Computed values

r2SCAN meta-GGA gives SnZn3Pt4Sr2 (P-4m2, No. 115) a plasma frequency of 4.38 eV, a rms Fermi velocity of 6.78 ×10⁵ m/s, a resistivity times mean free path of 17.9 ×10⁻¹⁶ Ω m², a lowest plasma frequency of 3.24 eV, a highest plasma frequency of 4.85 eV and a resistivity times mean free path along best axis of 14.7 ×10⁻¹⁶ Ω m².

r2SCAN meta-GGA predicts that Al4GaAu3La2 (P-4m2, No. 115) has a plasma frequency of 4.74 eV, a rms Fermi velocity of 6.91 ×10⁵ m/s, a resistivity times mean free path of 15.7 ×10⁻¹⁶ Ω m², a lowest plasma frequency of 3.30 eV, a highest plasma frequency of 5.31 eV and a resistivity times mean free path along best axis of 12.5 ×10⁻¹⁶ Ω m².

r2SCAN meta-GGA gives ZnPt5Ta4 (P4/mmm, No. 123) a plasma frequency of 5.47 eV, a rms Fermi velocity of 6.97 ×10⁵ m/s, a resistivity times mean free path of 12.2 ×10⁻¹⁶ Ω m², a lowest plasma frequency of 4.04 eV, a highest plasma frequency of 6.06 eV and a resistivity times mean free path along best axis of 9.94 ×10⁻¹⁶ Ω m².

r2SCAN meta-GGA predicts that MoNb4Si3 (I4/mcm, No. 140) has a plasma frequency of 3.06 eV, a rms Fermi velocity of 3.04 ×10⁵ m/s, a resistivity times mean free path of 17.4 ×10⁻¹⁶ Ω m², a lowest plasma frequency of 2.63 eV, a highest plasma frequency of 3.78 eV and a resistivity times mean free path along best axis of 11.5 ×10⁻¹⁶ Ω m².

r2SCAN meta-GGA predicts that Ti4PdBi (C2/m) has a plasma frequency of 2.81 eV, a rms Fermi velocity of 2.51 ×10⁵ m/s, a resistivity times mean free path of 17.0 ×10⁻¹⁶ Ω m², a lowest plasma frequency of 2.22 eV, a highest plasma frequency of 3.38 eV and a resistivity times mean free path along best axis of 12.0 ×10⁻¹⁶ Ω m².

r2SCAN meta-GGA predicts that Ni5Al3 (Pbam) has a plasma frequency of 3.16 eV, a rms Fermi velocity of 2.85 ×10⁵ m/s, a resistivity times mean free path of 16.0 ×10⁻¹⁶ Ω m², a lowest plasma frequency of 2.84 eV, a highest plasma frequency of 3.36 eV and a resistivity times mean free path along best axis of 15.1 ×10⁻¹⁶ Ω m².

r2SCAN meta-GGA predicts that Co9Ta2Sc (R-3m, No. 166) has a plasma frequency of 2.66 eV, a rms Fermi velocity of 1.83 ×10⁵ m/s, a resistivity times mean free path of 15.1 ×10⁻¹⁶ Ω m², a lowest plasma frequency of 2.42 eV, a highest plasma frequency of 2.78 eV and a resistivity times mean free path along best axis of 13.8 ×10⁻¹⁶ Ω m².

r2SCAN meta-GGA gives AlCo8Fe4Si3 (R-3m, No. 166) a plasma frequency of 5.56 eV, a rms Fermi velocity of 9.35 ×10⁵ m/s, a resistivity times mean free path of 15.1 ×10⁻¹⁶ Ω m², a lowest plasma frequency of 5.01 eV, a highest plasma frequency of 5.82 eV and a resistivity times mean free path along best axis of 13.7 ×10⁻¹⁶ Ω m².

r2SCAN meta-GGA predicts that InAu5Pd6 (Immm, No. 71) has a plasma frequency of 5.75 eV, a rms Fermi velocity of 8.65 ×10⁵ m/s, a resistivity times mean free path of 13.4 ×10⁻¹⁶ Ω m², a lowest plasma frequency of 5.40 eV, a highest plasma frequency of 6.03 eV and a resistivity times mean free path along best axis of 12.4 ×10⁻¹⁶ Ω m².

r2SCAN meta-GGA gives Zn3Ag2La (P6/mmm, No. 191) a plasma frequency of 5.11 eV, a rms Fermi velocity of 6.44 ×10⁵ m/s, a resistivity times mean free path of 12.9 ×10⁻¹⁶ Ω m², a lowest plasma frequency of 5.01 eV, a highest plasma frequency of 5.31 eV and a resistivity times mean free path along best axis of 12.8 ×10⁻¹⁶ Ω m².

r2SCAN meta-GGA predicts that ZnCu2Mg6 (Immm, No. 71) has a plasma frequency of 5.44 eV, a rms Fermi velocity of 8.10 ×10⁵ m/s, a resistivity times mean free path of 14.4 ×10⁻¹⁶ Ω m², a lowest plasma frequency of 4.83 eV, a highest plasma frequency of 6.09 eV and a resistivity times mean free path along best axis of 11.7 ×10⁻¹⁶ Ω m².

r2SCAN meta-GGA predicts that Ca2IrAl3 (R-3m) has a plasma frequency of 4.50 eV, a rms Fermi velocity of 5.77 ×10⁵ m/s, a resistivity times mean free path of 15.2 ×10⁻¹⁶ Ω m², a lowest plasma frequency of 4.15 eV, a highest plasma frequency of 5.13 eV and a resistivity times mean free path along best axis of 12.2 ×10⁻¹⁶ Ω m².

r2SCAN meta-GGA gives ScPdCa2O6 (P21/c, No. 14) a plasma frequency of 1.04 eV, a rms Fermi velocity of 0.98 ×10⁵ m/s, a resistivity times mean free path of 51.2 ×10⁻¹⁶ Ω m², a lowest plasma frequency of 0.93 eV, a highest plasma frequency of 1.14 eV and a resistivity times mean free path along best axis of 44.7 ×10⁻¹⁶ Ω m².

r2SCAN meta-GGA predicts that Au2Mg2Sr (P4/mmm, No. 123) has a plasma frequency of 6.11 eV, a rms Fermi velocity of 7.94 ×10⁵ m/s, a resistivity times mean free path of 11.7 ×10⁻¹⁶ Ω m², a lowest plasma frequency of 5.79 eV, a highest plasma frequency of 6.71 eV and a resistivity times mean free path along best axis of 10.3 ×10⁻¹⁶ Ω m².

r2SCAN meta-GGA gives BaCu2In (R-3m) a plasma frequency of 4.97 eV, a rms Fermi velocity of 6.82 ×10⁵ m/s, a resistivity times mean free path of 15.3 ×10⁻¹⁶ Ω m², a lowest plasma frequency of 2.13 eV, a highest plasma frequency of 5.90 eV and a resistivity times mean free path along best axis of 11.3 ×10⁻¹⁶ Ω m².

r2SCAN meta-GGA predicts that MgHf2Ti (P4/mmm) has a plasma frequency of 3.42 eV, a rms Fermi velocity of 3.14 ×10⁵ m/s, a resistivity times mean free path of 14.8 ×10⁻¹⁶ Ω m², a lowest plasma frequency of 2.81 eV, a highest plasma frequency of 3.69 eV and a resistivity times mean free path along best axis of 12.7 ×10⁻¹⁶ Ω m².